DFT results

## Ni1 Ru3 (C2/m)
HSE12s results
remark: without LO-TO splitting
highest Γ-point phonon frequency: 249 cm-1

## ordered Cd0.75Zn0.25Se0.75Te0.25 (Cm), ε_[100] = +1.5%, uniaxial
r²SCAN results
minimum optical phonon frequency ω_min at the Γ point (imaginary modes negative): 30.51 cm-1

## NaSnN (P63mc)
HSE06+D3(BJ) results
theoretical Eg (direct): 2.311 eV

## Au1 Li1 O2 Te2 Y2 (P-4m2)
MACE-MPA-0 (machine-learned potential) results
GH: 27.75 GPa
VRH-averaged elastic modulus E: 73.09 GPa
elastic stiffness constant C11: 118.1 GPa
elastic stiffness constant C12: 45.62 GPa
elastic stiffness constant C13: 46.61 GPa
elastic stiffness constant C33: 89.45 GPa